First-principles data

hydroxylated anatase TiO₂(001), with 4.7 terminal OH per nm², after replacing 1.6 OH per nm² by Br, lateral cell area of 1.28 nm² by r²SCAN+rVV10 (remark: a rebuilt layer, which a real surface needn't reach; from a provisional projection) => mean Br-Ti ICOHP for added Br bonded to 2 Ti -2.50 eV, mean Br-Ti bond order (ICOBI) for added Br bonded to 2 Ti 0.47